Computed values

Formula; Space group; Case; lab value; Method; Remark; Result
Sc6Ga2N; Fm-3m; -; -; DFT-r2SCAN; -; volume 18.8 Å³/atom
In; I4/mmm; -; C13 41 GPa (tetragonal, In type), C33 45.3 GPa (bct, single crystal, 300 K), C44 6.52 GPa (tetragonal, single crystal), Poisson's ratio 0.45 (tetragonal), longitudinal speed of sound 2.56 km/s (polycrystal, 293 K), transverse speed of sound 0.74 km/s (293 K); DFT-PBEsol; -; "elastic constant C13 40.77 GPa; elastic constant C33 50.65 GPa; elastic constant C44 6.72 GPa; Poisson's ratio (Hill average) 0.418; longitudinal speed of sound in a polycrystal 2.725 km/s; transverse speed of sound in a polycrystal 1.022 km/s"
Li4NBr; R-3m; -; -; DFT-r2SCAN; -; mean electron mass 0.40 m_e
CdSnGeZnO4; Pm; -; -; DFT (LDA); -; bulk modulus 72 GPa
ZnGa2SiN4; I-42m; -; -; DFT (LDA); -; volume 10.6 Å³/atom
HfTi2IrAu2Al3; Amm2; -; -; DFT-PBEsol; -; elastic Debye temperature 322.3 K
Zr2SiGeO8; I-4m2; -1% biaxial strain in the (110) plane; -; GW (G0W0@HSE06); -; theoretical band gap 7.32 eV
Mo2CuAl9; P312; -; -; DFT-HSE06; -; density of states within about 0.4 eV of the Fermi level 0.396 states/eV per atom
ScNi2Al; P4/mmm; -; -; PET-OMat-S (machine-learned potential); -; "elastic constant C44 66.27 GPa; Poisson's ratio (Hill average) 0.339; longitudinal speed of sound in a polycrystal 5.740 km/s; transverse speed of sound in a polycrystal 2.836 km/s; elastic Debye temperature 393.9 K"
PbAs2Te4; R-3m; -; -; r²SCAN+rVV10; -; lowest optical phonon at the zone centre (negative if imaginary) 29.04 cm⁻¹
Ca3PdAs4; Immm; -; -; PET-OMAD-S (machine-learned potential); -; "shear modulus (Hill average) 17.18 GPa; Young's modulus (Hill average) 46.98 GPa; Poisson's ratio (Hill average) 0.367; longitudinal speed of sound in a polycrystal 4.205 km/s; transverse speed of sound in a polycrystal 1.925 km/s; elastic Debye temperature 225.3 K"
Cd3Zn4Se7; R3m; +2% biaxial strain in the (0001) plane, other dimensions held; -; DFT-r2SCAN; without LO-TO splitting; top optical phonon 230 cm-1